Simulation summary

InGaZnO₄ with an amorphous structure, Zn atom (neighbours O at 1.95, 1.96 and 2.00 Å; H at 1.63 Å; nearest metal Ga at 2.95 Å; 1.63 Å from the defect) at an O vacancy holding two H (charge 0; as two H on metals; the missing O was bonded to 2 Ga and 1 Zn; nearest metals Ga at 1.9 Å, Zn at 2.1 Å, Ga at 2.5 Å, Ga at 3.1 Å and Zn at 3.4 Å) by LAK on r2SCAN geometries (remark: such values missed their lab check; a learned potential made the glass) => ⁶⁷Zn NMR quadrupolar coupling parameter C_Q -13.9 MHz, quadrupole asymmetry parameter η 0.61